Simulation summary

Formula	Case	Functional	Remark	Result
dissociation of adsorbed CH4 into adsorbed CH3 and H on AlCl-precovered Al/Co-terminated CoAl(110) (4.4 AlCl/nm²)	0.91 nm² cell	RPBE//rev-vdW-DF2	not checked against measurements; the program warned about an electronic state	reaction energy (each species adsorbed separately) 0.09 eV
OH-terminated amorphous SiO2 (4.1 OH nm⁻²)	band of the Si-O stretch of O bonded to Hf and Si (mixed with the bend of OH bonded to Si; motion of the slab's own bonds; the lower in wavenumber of 2 such; 2 modes per cell) at the reacting site after the step O-H* + O-Hf(NEtMe)3* → (O)2Hf(NEtMe)2* + HNEtMe (earlier: Hf(NEtMe)4 binds at O-H and loses NEtMe as HNEtMe), 1.5 nm² cell	DFT-PBEsol	not checked against measurements; one small patch, and a learned potential made the glass; the product may have lower forms; rough, from few k-points	infrared intensity (per cell, summed over both in-plane directions) 1200 km/mol